## cobalt phosphosulfide [Pmn21]
HSE06 results
cell parameter a: 3.368 Å
b: 4.418 Å
c: 5.376 Å
ρ_calc: 5.064 g/cm3
⟨d_NN⟩: 2.176 Å
smallest first-neighbour distance of phosphorus: 2.153 Å
lab value: CoPS (pyrite-type derivative, tetragonal): density 5.08 g/cm³ (298 K, X-ray density)